Calculations on Ge2Sc2O5 (P-3m1, no. 164) (keeping the Ge2Ga2O5 lattice) with rev-vdW-DF2 yield a mean distance to the nearest neighbour of 2.153 Å and a mean distance from the Sc site to its 3 nearest neighbours of 1.966 Å.

With DFT-PBEsol, we obtain for Cd2Au3 (C2/m, no. 12) (+1% axial strain in the [010] direction) a volume of 17.9 Å³/atom.